First-principles data

1. Cu2In2TeS3 [C2, monoclinic]: r2SCAN meta-GGA me*[010] 0.088 m_0, effective mass mn* for electrons 30° away from the a axis 0.091 m_0, electron effective mass along a direction 30° from the reciprocal axis c* 0.094 m_0
2. potassium tin oxide K2SnO2 [P212121, orthorhombic]: r2SCAN meta-GGA me*[010] 1.3 m_0, effective mass of electrons along the crystallographic a axis 1.4 m_0, electron effective mass along c 6.3 m_0